Simulation summary

Within r2SCAN and r2SCAN+rVV10, orthorhombic Ba₂LuInSe₅ (Cmc2₁) is found to have an ε(0) of 13.0. rhombohedral Sr₆CaSn(BO₃)₆ (R-3) was studied in r²SCAN, where its ε(0) equals 10.7. triclinic BaCo₂(P₂O₇)₂ (P-1) was studied in r2SCAN+U and HSE06, where its ε(0) equals 9.3. Ag2Zn2TeO6 (C2/m) was studied in r²SCAN, where its ε(0) equals 8.5. Sn3Se2S2 (C2/m) was studied in r2SCAN and r2SCAN+rVV10, where its ε(0) equals 16.6. monoclinic C₄H₆BCrF₅N₂ (C2/c) was studied in r2SCAN+rVV10 and HSE06, where its ε(0) equals 4.3. monoclinic C₆H₁₅NO₈ (P2₁) was studied in r2SCAN and r2SCAN+rVV10, where its ε(0) equals 4.4. Within r2SCAN and HSE06, lacunar spinel AlMo₄S₈ (F-43m) is found to have an ε(0) of 10.0. monoclinic CeCuS₂ (P2₁/c) was studied in r2SCAN and PBEsol+U, where its ε(0) equals 21.0. Within r²SCAN, tetragonal NdZnSbO (P4/nmm) is found to have an ε(0) of 23.8. Within r²SCAN, tetragonal Mg₂CdZnS₄ (I-42m) is found to have an ε(0) of 7.5. K2C4O2S2·2H2O (P21/c) was studied in r2SCAN and r2SCAN+rVV10, where its ε(0) equals 5.8.